Calculated properties

crystal & symmetry & functional & energy per atom referenced to the C2/m-ordered phase with 71% unlike pairs [meV per atom] \\
\hline
CsRbPdSe₂ & Imm2, No. 44 & GGA-PBEsol & 0.451 \\